First-principles data

KI2Cl (P2/m), gap: HSE06, wavelength: 589, thickness: 500
functional: an independent-particle absorption spectrum (r2SCAN+rVV10, shifted to HSE06's gap)
theoretical optical absorption edge minus bandgap: 0.64 eV
linear absorption coefficient at a wavelength of 589 nm: 0.01 per μm
theoretical maximum solar cell efficiency for a film 500 nm thick: 5.8 %
birefringence at 589 nm: 1.551

KAuBr3 (C2/m)
functional: an independent-particle absorption spectrum (r2SCAN+rVV10, shifted to HSE06's gap)
theoretical optical absorption edge minus bandgap: 0.04 eV

Tl2PtCl6 (Fm-3m), gap: HSE06, wavelength: 589, thickness: 500
functional: an independent-particle absorption spectrum (r2SCAN+rVV10, shifted to HSE06's gap)
theoretical optical absorption edge minus bandgap: 0.87 eV
spread of the absorption onset energy E_onset between polarisations: 0.00 eV
linear absorption coefficient at a wavelength of 589 nm: 0.00 per μm
theoretical maximum solar cell efficiency for a film 500 nm thick: 3.6 %

NaNbTe2 (R3m), gap: G0W0, wavelength: 1064, thickness: 500
functional: an independent-particle absorption spectrum (r2SCAN, shifted to G0W0's gap)
theoretical optical absorption edge minus bandgap: 0.35 eV
spread of the absorption onset energy E_onset between polarisations: 0.47 eV

BaInAsO (Cmc21), gap: own, wavelength: 589, thickness: 500
functional: r²SCAN
theoretical optical absorption edge minus bandgap: 0.66 eV
theoretical Kane energy at the minimum direct band gap: 0.57 eV
spread of the absorption onset energy E_onset between polarisations: 0.53 eV
linear absorption coefficient at a wavelength of 589 nm: 7.63 per μm
theoretical maximum solar cell efficiency for a film 500 nm thick: 18.5 %
n(589 nm): 3.19

GeICl (P21/m), gap: HSE06, wavelength: 589, thickness: 500
functional: an independent-particle absorption spectrum (r2SCAN, shifted to HSE06's gap)
theoretical optical absorption edge minus bandgap: 0.05 eV
birefringence at 589 nm: 1.612

Na2PdTe2 (Cmc21), gap: own, wavelength: 589, thickness: 500
functional: r²SCAN
theoretical optical absorption edge minus bandgap: 0.53 eV
theoretical Kane energy at the minimum direct band gap: 0.91 eV
spread of the absorption onset energy E_onset between polarisations: 0.13 eV
linear absorption coefficient at a wavelength of 589 nm: 49.70 per μm
theoretical maximum solar cell efficiency for a film 500 nm thick: 14.1 %
n(589 nm): 2.77

LiSrN (P4/nmm), gap: HSE06, wavelength: 589, thickness: 500
functional: an independent-particle absorption spectrum (r2SCAN+rVV10, shifted to HSE06's gap)
theoretical optical absorption edge minus bandgap: 0.01 eV
spread of the absorption onset energy E_onset between polarisations: 0.55 eV
linear absorption coefficient at a wavelength of 589 nm: 5.41 per μm
theoretical maximum solar cell efficiency for a film 500 nm thick: 27.3 %
n(589 nm): 2.54
birefringence at 589 nm: 0.006

Mo2Sb3O9(BO3) (P1), gap: G0W0, wavelength: 589, thickness: 500
functional: an independent-particle absorption spectrum (r2SCAN, shifted to G0W0's gap)
theoretical optical absorption edge minus bandgap: 0.16 eV
n(589 nm): 2.11
birefringence at 589 nm: 0.124

TaNbO2Cl4 (C2), gap: HSE06, wavelength: 378, thickness: 500
functional: an independent-particle absorption spectrum (r2SCAN+rVV10, shifted to HSE06's gap)
theoretical optical absorption edge minus bandgap: 0.33 eV
n(378 nm): 2.87
birefringence at 378 nm: 1.463

NaHfF5 (Cmcm), gap: HSE06, wavelength: 589, thickness: 500
functional: an independent-particle absorption spectrum (r2SCAN, shifted to HSE06's gap)
theoretical optical absorption edge minus bandgap: 0.05 eV
n(589 nm): 1.45
birefringence at 589 nm: 0.014

Na2NiSe2 (Cmc21), gap: own, wavelength: 589, thickness: 500
functional: r²SCAN
theoretical optical absorption edge minus bandgap: 0.42 eV
theoretical Kane energy at the minimum direct band gap: 0.04 eV
spread of the absorption onset energy E_onset between polarisations: 0.06 eV
linear absorption coefficient at a wavelength of 589 nm: 10.49 per μm
theoretical maximum solar cell efficiency for a film 500 nm thick: 16.7 %
n(589 nm): 3.15

KLiBe2F6 (I4), gap: HSE06, wavelength: 589, thickness: 500
functional: an independent-particle absorption spectrum (r2SCAN+rVV10, shifted to HSE06's gap)
theoretical optical absorption edge minus bandgap: 0.37 eV
n(589 nm): 1.31
birefringence at 589 nm: 0.003

AsTeI (P21/m), gap: HSE06, wavelength: 589, thickness: 500
functional: an independent-particle absorption spectrum (r2SCAN+D4, shifted to HSE06's gap)
theoretical optical absorption edge minus bandgap: 0.06 eV
spread of the absorption onset energy E_onset between polarisations: 0.23 eV
linear absorption coefficient at a wavelength of 589 nm: 30.37 per μm
theoretical maximum solar cell efficiency for a film 500 nm thick: 31.3 %
n(589 nm): 5.20
birefringence at 589 nm: 2.262

Ca2TaN3 (C2/m), gap: HSE06, wavelength: 589, thickness: 500
functional: an independent-particle absorption spectrum (r2SCAN, shifted to HSE06's gap)
theoretical optical absorption edge minus bandgap: 0.64 eV
spread of the absorption onset energy E_onset between polarisations: 0.27 eV
linear absorption coefficient at a wavelength of 589 nm: 0.00 per μm
theoretical maximum solar cell efficiency for a film 500 nm thick: 9.5 %
n(589 nm): 3.06
birefringence at 589 nm: 0.126

Ba3LuSb2O9 (Immm), gap: G0W0, wavelength: 311, thickness: 500
functional: an independent-particle absorption spectrum (r2SCAN, shifted to G0W0's gap)
theoretical optical absorption edge minus bandgap: 0.14 eV
n(311 nm): 2.37
birefringence at 311 nm: 0.468

NaMg4AlP4 (C2/m), gap: HSE06, wavelength: 589, thickness: 500
functional: an independent-particle absorption spectrum (r2SCAN, shifted to HSE06's gap)
theoretical optical absorption edge minus bandgap: 1.05 eV
n(589 nm): 2.94
birefringence at 589 nm: 0.121

NbI2Cl3 (P21), gap: HSE06, wavelength: 589, thickness: 500
functional: an independent-particle absorption spectrum (r2SCAN+rVV10, shifted to HSE06's gap)
theoretical optical absorption edge minus bandgap: 0.10 eV
spread of the absorption onset energy E_onset between polarisations: 0.02 eV
linear absorption coefficient at a wavelength of 589 nm: 0.00 per μm
theoretical maximum solar cell efficiency for a film 500 nm thick: 12.6 %
n(589 nm): 2.57
birefringence at 589 nm: 0.413

rhombohedral GaF3, gap: HSE06, wavelength: 589, thickness: 500
functional: an independent-particle absorption spectrum (r2SCAN, shifted to HSE06's gap)
theoretical optical absorption edge minus bandgap: 0.26 eV
spread of the absorption onset energy E_onset between polarisations: 0.01 eV
linear absorption coefficient at a wavelength of 589 nm: 0.00 per μm
theoretical maximum solar cell efficiency for a film 500 nm thick: 0.0 %
n(589 nm): 1.46
birefringence at 589 nm: 0.001
experiment: refractive index = 1.457 (at 589 nm, only one index listed)

ZnC4O4 (I-4), gap: HSE06, wavelength: 589, thickness: 500
functional: an independent-particle absorption spectrum (r2SCAN, shifted to HSE06's gap)
theoretical optical absorption edge minus bandgap: 0.33 eV
n(589 nm): 1.93
birefringence at 589 nm: 0.618

InSn2SbO8 (C2/m), gap: HSE06, wavelength: 589, thickness: 500
functional: an independent-particle absorption spectrum (r2SCAN, shifted to HSE06's gap)
theoretical optical absorption edge minus bandgap: 0.69 eV
n(589 nm): 1.99
birefringence at 589 nm: 0.071

RuOsGe3 (Pbcn), gap: HSE06, wavelength: 589, thickness: 500
functional: an independent-particle absorption spectrum (r2SCAN+rVV10, shifted to HSE06's gap)
theoretical optical absorption edge minus bandgap: 0.47 eV
n(589 nm): 5.60
birefringence at 589 nm: 0.506

K2Na3LiSb2 (P-4m2), gap: HSE06, wavelength: 589, thickness: 500
functional: an independent-particle absorption spectrum (r2SCAN, shifted to HSE06's gap)
theoretical optical absorption edge minus bandgap: 0.05 eV
spread of the absorption onset energy E_onset between polarisations: 0.00 eV
linear absorption coefficient at a wavelength of 589 nm: 4.44 per μm
theoretical maximum solar cell efficiency for a film 500 nm thick: 28.1 %

Na2Ni3S4 (Fmmm), gap: HSE06, wavelength: 589, thickness: 500
functional: an independent-particle absorption spectrum (r2SCAN, shifted to HSE06's gap)
theoretical optical absorption edge minus bandgap: 0.50 eV
n(589 nm): 3.14
birefringence at 589 nm: 0.261

HgCdS2 (Ibam), gap: HSE06, wavelength: 589, thickness: 500
functional: an independent-particle absorption spectrum (r2SCAN+rVV10, shifted to HSE06's gap)
theoretical optical absorption edge minus bandgap: 0.29 eV
spread of the absorption onset energy E_onset between polarisations: 0.26 eV
linear absorption coefficient at a wavelength of 589 nm: 0.00 per μm
theoretical maximum solar cell efficiency for a film 500 nm thick: 2.8 %
n(589 nm): 2.68
birefringence at 589 nm: 0.514

Ca(N3)2 (Ccce), gap: own, wavelength: 589, thickness: 500
functional: r²SCAN
theoretical optical absorption edge minus bandgap: 0.92 eV
theoretical Kane energy at the minimum direct band gap: 0.06 eV
spread of the absorption onset energy E_onset between polarisations: 0.79 eV
linear absorption coefficient at a wavelength of 589 nm: 0.00 per μm
theoretical maximum solar cell efficiency for a film 500 nm thick: 0.2 %
n(589 nm): 2.07

CsKTe3 (Imm2)
functional: an independent-particle absorption spectrum (r2SCAN+rVV10, shifted to HSE06's gap)
theoretical optical absorption edge minus bandgap: 0.64 eV

RbTaB6O12 (R-3c), gap: HSE06, wavelength: 173, thickness: 500
functional: an independent-particle absorption spectrum (r2SCAN+rVV10, shifted to HSE06's gap)
theoretical optical absorption edge minus bandgap: 0.01 eV
n(173 nm): 2.65
birefringence at 173 nm: 0.083

Th(CN2)2 (I4/mmm), gap: own, wavelength: 589, thickness: 500
functional: r²SCAN
theoretical optical absorption edge minus bandgap: 0.45 eV
theoretical Kane energy at the minimum direct band gap: 0.00 eV
spread of the absorption onset energy E_onset between polarisations: 0.42 eV
linear absorption coefficient at a wavelength of 589 nm: 0.00 per μm
theoretical maximum solar cell efficiency for a film 500 nm thick: 1.4 %
n(589 nm): 2.37

KInTe2 (I4/mcm), gap: own, wavelength: 589, thickness: 500
functional: r2SCAN+rVV10
theoretical optical absorption edge minus bandgap: 0.75 eV
theoretical Kane energy at the minimum direct band gap: 0.00 eV
spread of the absorption onset energy E_onset between polarisations: 0.18 eV
linear absorption coefficient at a wavelength of 589 nm: 1.65 per μm
theoretical maximum solar cell efficiency for a film 500 nm thick: 12.3 %
n(589 nm): 3.43

Rb3TaO4 (Pnma), gap: HSE06, wavelength: 420, thickness: 500
functional: an independent-particle absorption spectrum (r2SCAN+rVV10, shifted to HSE06's gap)
theoretical optical absorption edge minus bandgap: 0.70 eV
n(420 nm): 1.71
birefringence at 420 nm: 0.002

Li3Al2Nb3O12 (R3), gap: HSE06, wavelength: 589, thickness: 500
functional: an independent-particle absorption spectrum (r2SCAN, shifted to HSE06's gap)
theoretical optical absorption edge minus bandgap: 0.09 eV
n(589 nm): 2.16
birefringence at 589 nm: 0.009